| formula | symmetry | functional | atomic volume [Å^3/atom] |
|---|---|---|---|
| LuAg2 | I4/mmm | GGA-PBEsol | 19.5 |
| Rb5AgTe3 | P-62m | PET-OMAD-S (machine-learned potential) | 47.2 |